Task: estimate the r2SCAN+rVV10 result for Au1 Br5 Ga1 in C2/c.
Answer: d_NN(Ga–Br) 2.28 angstrom and d_NN(Au–Br) 2.48 angstrom

Q: What does r2SCAN+rVV10 give for As2 Cr1 Cs2 Na1 in Ibam?
A: The d_NN(Cr–As) is 2.52 angstrom, the d_NN(Na–As) is 2.97 angstrom and the d_NN(Cs–As) is 3.61 angstrom.

Q: What does r2SCAN+U give for Ce1 F6 Ni1 Rb1 in P-31c?
A: The d_NN(Ni–F) is 2.02 angstrom, the d_NN(Ce–F) is 2.31 angstrom and the d_NN(Rb–F) is 2.82 angstrom.

Task: estimate the r2SCAN+U result for Cu1 Fe2 O9 Sr3 in P-3m1.
Answer: d_NN(Fe–O) 1.85 angstrom, d_NN(Cu–O) 1.98 angstrom and d_NN(Sr–O) 2.71 angstrom

Task: estimate the r²SCAN result for In1 S2 Ti1 in R-3m.
Answer: d_NN(Ti–S) 2.42 angstrom and d_NN(In–S) 2.87 angstrom

Task: estimate the r2SCAN+U result for Cs2UI2Cl4 in I4/mmm.
Answer: d_NN(U–Cl) 2.61 angstrom, d_NN(U–I) 3.06 angstrom and d_NN(Cs–Cl) 4.00 angstrom

Task: estimate the r2SCAN+rVV10 result for Hg2 I8 Tc1 in C2/m.
Answer: d_NN(Hg–I) 2.70 angstrom and d_NN(Tc–I) 2.73 angstrom

Q: What does r²SCAN give for Pd12 Si7 Y2 in P-3?
A: The d_NN(Pd–Si) is 2.42 angstrom and the d_NN(Y–Si) is 3.06 angstrom.

Task: estimate the r²SCAN result for Ir1 Li3 Na2 O6 in C2/m.
Answer: d_NN(Ir–O) 1.90 angstrom, d_NN(Li–O) 2.01 angstrom and d_NN(Na–O) 2.28 angstrom

Task: estimate the r2SCAN+rVV10 result for C6H8N2O4 in P21/c.
Answer: d_NN(C–H) 1.08 angstrom, d_NN(O–N) 1.23 angstrom and NN C–C separation 1.35 angstrom

Task: estimate the r²SCAN result for Ce1 F6 Rb1 Tl1 in P42nm.
Answer: d_NN(Ce–F) 2.16 angstrom, d_NN(Tl–F) 2.70 angstrom and d_NN(Rb–F) 2.72 angstrom

Task: estimate the r²SCAN result for Ag2ZnGaS4 in I-4.
Answer: d_NN(Ga–S) 2.28 angstrom, d_NN(Zn–S) 2.32 angstrom and d_NN(Ag–S) 2.51 angstrom